Simulation summary

HSE06 hybrid DFT run on Cd3HgS4 (Pm-3m) (remark: doubtful: it includes the strain energy of another functional's geometry) finished: enthalpy of mixing ΔH_mix from the Fm-3m end members CdS and HgS = 1.953 meV atom⁻¹
MACE-MPA-0 (machine-learned potential) run on ordered Cd0.5Hg0.5S (P4/mmm, #123) finished: enthalpy of mixing ΔH_mix from the Fm-3m end members CdS and HgS = 7.708 meV atom⁻¹